SevenNet-0 (machine-learned potential) gives orthorhombic GeWO$_{5}$ (Pmc2$_{1}$, No. 26) a compression modulus of 34 GPa.
DFT (PBEsol) predicts that a neutral Si-on-Au antisite in orthorhombic CoAuSi$_{2}$ (Pmn2$_{1}$, No. 31) (32-atom cell) has a mean radial displacement of the defect's first coordination shell (positive outward) of -0.101 Å and a largest displacement magnitude among host-lattice atoms of 0.339 Å.